DFT results

PBE0-D3(BJ)//ωB97X-D3(BJ) gives gaseous AlMe2(SiCl3) (name: dimethyl(trichlorosilyl)aluminium) (remark: not checked against measurements) a vertical ionization energy of 9.23 eV, an adiabatic ionisation energy to the rearranged cation of 8.31 eV, a vertical electron affinity (VEA) of 0.55 eV, an adiabatic EA of 1.18 eV and an E(neutral) − E(anion) at the anion's equilibrium geometry of 2.00 eV.

r²SCAN-D4//ωB97X-D3(BJ) gives gaseous TaOCl3 (name: trichlorooxotantalum) (remark: not checked against measurements) a vertical ionization energy of 11.33 eV, an ionization energy (adiabatic) of 11.12 eV, a vertical electron affinity (VEA) of 1.10 eV, an adiabatic EA of 1.45 eV and an E(neutral) − E(anion) at the anion's equilibrium geometry of 2.05 eV.

B2GP-PLYP-D3(BJ)//ωB97X-D3(BJ) predicts that gaseous Nb(NH2) (name: amidoniobium) (remark: not checked against measurements) has a vertical ionization energy of 6.52 eV and an ionization energy (adiabatic) of 6.51 eV.

ωB97M-V//ωB97X-D3(BJ) predicts that gaseous Ir(MeCp)(cod) (name: (1,5-cyclooctadiene)(methylcyclopentadienyl)iridium) (remark: not checked against measurements) has a vertical ionization energy of 7.10 eV and an ionization energy (adiabatic) of 6.58 eV.

ωB97M-V//ωB97X-D3(BJ) gives gaseous SnCl2(OtBu) (name: (tert-butoxo)dichlorotin) (remark: not checked against measurements) a vertical ionization energy of 8.98 eV, a vertical electron affinity (VEA) of 2.89 eV, an adiabatic EA of 3.77 eV and an E(neutral) − E(anion) at the anion's equilibrium geometry of 4.41 eV.

CCSD(T)//ωB97X-D3(BJ) predicts that gaseous TiCl(OH) (name: chloro(hydroxo)titanium) (remark: not checked against measurements) has a vertical ionization energy of 7.71 eV, an ionization energy (adiabatic) of 7.47 eV, a vertical electron affinity (VEA) of 0.87 eV, an adiabatic EA of 0.90 eV and an E(neutral) − E(anion) at the anion's equilibrium geometry of 0.93 eV.

CCSD(T)//ωB97X-D3(BJ) gives gaseous SrCl (name: strontium monochloride) (remark: not checked against measurements) a vertical ionization energy of 5.64 eV, an ionization energy (adiabatic) of 5.60 eV, a vertical electron affinity (VEA) of 1.17 eV, an adiabatic EA of 1.23 eV and an E(neutral) − E(anion) at the anion's equilibrium geometry of 1.24 eV.

ωB97M-V//ωB97X-D3(BJ) gives gaseous RuI(CO)4 (name: tetracarbonyliodoruthenium) (remark: not checked against measurements) a vertical ionization energy of 7.69 eV, an ionization energy (adiabatic) of 7.45 eV and an adiabatic EA of 2.68 eV.

PBE0-D3(BJ)//ωB97X-D3(BJ) gives gaseous OsO2 (name: osmium dioxide) a vertical ionization energy of 10.29 eV.

CCSD(T)//ωB97X-D3(BJ) predicts that gaseous GeH2Me2 (name: dimethylgermane) (remark: not checked against measurements) has a vertical ionization energy of 10.80 eV and an ionization energy (adiabatic) of 9.72 eV.

B2GP-PLYP-D3(BJ)//ωB97X-D3(BJ) gives gaseous Si(allyl)(OMe)3 (name: (allyl)trimethoxysilane) (remark: not checked against measurements) a vertical ionization energy of 9.14 eV and an adiabatic ionisation energy to the rearranged cation of 8.25 eV.

r²SCAN-D4//ωB97X-D3(BJ) gives gaseous IF (name: iodine monofluoride) (remark: not checked against measurements) a vertical ionization energy of 10.35 eV, an ionization energy (adiabatic) of 10.34 eV, a vertical electron affinity (VEA) of 1.35 eV, an adiabatic EA of 2.35 eV and an E(neutral) − E(anion) at the anion's equilibrium geometry of 3.29 eV.

r²SCAN-D4//ωB97X-D3(BJ) predicts that gaseous chd (name: 1,3-cyclohexadiene) (remark: this method's mean absolute error is over its lab check's limit) has a vertical ionization energy of 8.02 eV.

PBE0-D3(BJ)//ωB97X-D3(BJ) predicts that gaseous SF5Br (name: bromopentafluorosulfur) (remark: not checked against measurements) has a vertical ionization energy of 11.55 eV, a vertical electron affinity (VEA) of 1.37 eV, an adiabatic EA of 2.98 eV and an E(neutral) − E(anion) at the anion's equilibrium geometry of 4.34 eV.

r²SCAN-D4//ωB97X-D3(BJ) gives gaseous LaCl2(NMe2) (name: dichloro(dimethylamido)lanthanum) (remark: not checked against measurements) a vertical ionization energy of 8.18 eV, an ionization energy (adiabatic) of 7.40 eV, a vertical electron affinity (VEA) of 0.94 eV, an adiabatic EA of 1.01 eV and an E(neutral) − E(anion) at the anion's equilibrium geometry of 1.10 eV.

r²SCAN-D4//ωB97X-D3(BJ) gives gaseous GeH2(py) (name: dihydrido(pyridine)germanium) (remark: not checked against measurements) a vertical ionization energy of 7.40 eV, an ionization energy (adiabatic) of 6.68 eV, a vertical electron affinity (VEA) of 0.36 eV, an adiabatic EA of 0.75 eV and an E(neutral) − E(anion) at the anion's equilibrium geometry of 0.92 eV.

B2GP-PLYP-D3(BJ)//ωB97X-D3(BJ) predicts that gaseous CoH2F (name: fluorodihydridocobalt) (remark: not checked against measurements; the double hybrid and the other functionals disagree; a ground state's spin is unsure; a species has a lower, rearranged form) has a vertical ionization energy of 10.73 eV.

PBE0-D3(BJ)//ωB97X-D3(BJ) gives gaseous HfFCl (name: chlorofluorohafnium) (remark: not checked against measurements) a vertical ionization energy of 7.93 eV, an ionization energy (adiabatic) of 7.45 eV, a vertical electron affinity (VEA) of 1.03 eV, an adiabatic EA of 1.13 eV and an E(neutral) − E(anion) at the anion's equilibrium geometry of 1.34 eV.

PBE0-D3(BJ)//ωB97X-D3(BJ) predicts that gaseous PMe2(SMe) (name: (methanethiolato)dimethylphosphine) (remark: not checked against measurements) has a vertical ionization energy of 8.31 eV and an ionization energy (adiabatic) of 7.53 eV.

ωB97M-V//ωB97X-D3(BJ) gives gaseous SnF2I (name: difluoroiodotin) (remark: not checked against measurements) a vertical ionization energy of 9.74 eV, an ionization energy (adiabatic) of 8.96 eV and an adiabatic EA of 4.02 eV.

PBE0-D3(BJ)//ωB97X-D3(BJ) gives gaseous Ru(dmbd)(CO)3 (name: tricarbonyl(2,3-dimethylbutadiene)ruthenium) (remark: not checked against measurements) a vertical ionization energy of 8.08 eV, an ionization energy (adiabatic) of 7.42 eV, an adiabatic electron affinity including structural rearrangement of the anion of 0.37 eV and a VDE of the rearranged anion of 2.11 eV.

B2GP-PLYP-D3(BJ)//ωB97X-D3(BJ) gives gaseous MoBr(CO) (name: bromo(carbonyl)molybdenum) (remark: not checked against measurements) a vertical ionization energy of 8.32 eV, an ionization energy (adiabatic) of 7.90 eV, an adiabatic EA of 1.40 eV and an E(neutral) − E(anion) at the anion's equilibrium geometry of 1.70 eV.

r²SCAN-D4//ωB97X-D3(BJ) predicts that gaseous Mg(CF3)2 (name: bis(trifluoromethyl)magnesium) (remark: not checked against measurements) has a vertical ionization energy of 9.78 eV, an adiabatic ionisation energy to the rearranged cation of 9.09 eV, a vertical electron affinity (VEA) of 0.47 eV, an adiabatic EA of 1.51 eV and an E(neutral) − E(anion) at the anion's equilibrium geometry of 2.15 eV.

r²SCAN-D4//ωB97X-D3(BJ) predicts that gaseous GeMe2(NH2)2 (name: diaminodimethylgermane) (remark: not checked against measurements) has a vertical ionization energy of 8.37 eV and an ionization energy (adiabatic) of 7.84 eV.